Computed values

crystal  system  functional  remark  result
clean tungsten (110) surface  bis(acetylacetonato)dioxomolybdenum adsorbed on a full inhibitor layer of bis(dimethylamino)dimethylsilane (bound by SiMe2(NMe2)2 → SiC4H12N* + C2H6N*; 1.3 per nm²), less one molecule per cell,, 1.48 nm² cell  transition-state theory on rev-vdW-DF2//r²SCAN+rVV10  not checked against measurements; with estimated vibrations  Arrhenius parameter E_a of molecular desorption at 250 °C 5.42 eV; lg(k_des/s⁻¹), molecular desorption, T = 150 °C -41.7; lg(k_des/s⁻¹), molecular desorption, T = 250 °C -29.4; lg(k_des/s⁻¹), molecular desorption, T = 350 °C -21.0
amorphous SiO2 dried to 1.4 free OH per nm², with strained Si atoms exposed  reaction [C6H5N]H* + Ru(EtCp)2 → [C6H5N]Ru(EtCp)* + EtCpH (Ru(EtCp)2 = bis(ethylcyclopentadienyl)ruthenium) at a full inhibitor layer of aniline (bound by aniline → C6H6N* + H*; 1.4 per nm²), less one molecule per cell,, 1.45 nm² cell  ωB97M-V//r²SCAN+rVV10  not checked against measurements; crowded by its periodic images; one patch of a glass that a learned potential made; the slab has a lower form  activation barrier from the adsorbed state 3.30 eV
Ru(0001), with a quarter layer of O in hcp hollows (2×2)  reaction Hf(OtBu)4 → Hf(OtBu)3* + OtBu* (Hf(OtBu)4 = tetrakis(tert-butoxo)hafnium), 1.76 nm² cell  r²SCAN+rVV10  this method missed its lab check on barriers; the saddle covers only part of the step; the saddle may be that of another motion  saddle-point energy relative to the isolated reactants -1.94 eV
amorphous HfO2 with 6.7 OH/nm²  H2O adsorbed on a full inhibitor layer of pivalic acid (bound by tBuCOOH + OH* → C5H9O2* + H2O; 3.3 per nm²), 1.19 nm² cell  transition-state theory on r²SCAN+rVV10  this method missed its lab check on layers' densities and losses; includes a rearrangement of the surface; one patch of a glass that a learned potential made  Arrhenius parameter E_a of molecular desorption at 250 °C 0.88 eV; log10(ν_des / s⁻¹) for desorption of the intact molecule at 250 °C 16.7; lg(k_des/s⁻¹), molecular desorption, T = 150 °C 6.3; lg(k_des/s⁻¹), molecular desorption, T = 250 °C 8.3; lg(k_des/s⁻¹), molecular desorption, T = 350 °C 9.6; lg(k_des/s⁻¹), molecular desorption, T = 450 °C 10.6
bare TiN(100)  reaction MoCl5 → MoCl4* + Cl* at a full inhibitor layer of isopropanol (bound by iPrOH → C3H7O* + ½ H2; 5.0 per nm²), 1.78 nm² cell, gas at 10 Pa  transition-state theory on optB88-vdW//r²SCAN+rVV10  not checked against measurements; a product has no bond to the surface, and might desorb; each molecule is taken to wait as the bound ion; from a constrained structure, not a true saddle; the adsorbed precursor is ionized, so this holds only at about one per cell; the product can fall back, so it assumes a further step that takes 1 s; with estimated vibrations  log10 of the net turnover frequency in s⁻¹ at 250 °C, neglecting competing reactions -1.5; log10 of the net turnover frequency in s⁻¹ at 400 °C, neglecting competing reactions -1.6; log10 of the net turnover frequency in s⁻¹ at 550 °C, neglecting competing reactions -3.2
clean molybdenum (110) surface  reaction Mo(CO)6 → Mo(CO)5* + CO* at a full inhibitor layer of C6H6 (bound by C6H6 → C6H5* + ½ H2; 2.6 per nm²), 1.54 nm² cell, gas at 10 Pa  transition-state theory on r²SCAN+rVV10  not checked against measurements; from a constrained structure, not a true saddle; the inhibitors move aside, over an unknown barrier; the rate leaves out the wait in a deeper state, so may be far too fast; the top is only an upper limit; the top may be a constrained point on the way into the layer; with estimated vibrations  base-10 logarithm of the Arrhenius A factor for reaction from the adsorbed precursor state in s⁻¹ at 250 °C 9.4; log10 of the rate constant from the adsorbed state in s⁻¹ at 250 °C 2.9
bare Cu(111)  bis(cyclopentadienyl)dimethylhafnium adsorbed on a full inhibitor layer of pyridine (bound by pyridine → C5H4N* + ½ H2; 4.7 per nm²), 1.48 nm² cell  transition-state theory on r²SCAN+rVV10  not checked against measurements; with estimated vibrations  Arrhenius parameter E_a of molecular desorption at 250 °C 0.51 eV; log10(ν_des / s⁻¹) for desorption of the intact molecule at 250 °C 17.8; lg(k_des/s⁻¹), molecular desorption, T = 150 °C 11.8; lg(k_des/s⁻¹), molecular desorption, T = 250 °C 12.9